{"formula": "Y3Zn2Ge4", "sg": "C2/m", "xc": "DFT-r2SCAN", "mean Bader charge (Y) [e]": 1.60, "mean Bader charge (Zn) [e]": -0.04, "mean Bader charge (Ge) [e]": -1.18}
{"formula": "LaAu5Ga3", "sg": "Cmcm", "xc": "DFT-r2SCAN", "mean Bader charge (La) [e]": 1.74, "mean Bader charge (Au) [e]": -0.72, "mean Bader charge (Ga) [e]": 0.62}
{"formula": "C6H10O2S", "sg": "Pnma", "xc": "r2SCAN+rVV10", "mean Bader charge (C) [e]": -0.06, "mean Bader charge (H) [e]": 0.05, "mean Bader charge (O) [e]": -1.37, "mean Bader charge (S) [e]": 2.57}
{"formula": "Rb6O2BrCl", "sg": "Cmmm", "xc": "r2SCAN+rVV10", "mean Bader charge (Rb) [e]": 0.79, "mean Bader charge (O) [e]": -1.52, "mean Bader charge (Br) [e]": -0.84, "mean Bader charge (Cl) [e]": -0.87}